Calculated properties

Calculations on gaseous AlCl(OtBu) (name: (tert-butoxo)chloroaluminium) with binary-encounter-Bethe (BEB) theory on Hartree-Fock orbitals with an ωB97M-V threshold (remark: not checked against measurements) yield an electron-impact TICS at 70 eV of 17.5 Å², an electron-impact TICS at 100 eV of 17.0 Å², an electron-impact TICS at 200 eV of 13.5 Å², an electron-impact TICS at 500 eV of 7.87 Å² and an electron-impact TICS at 1000 eV of 4.76 Å².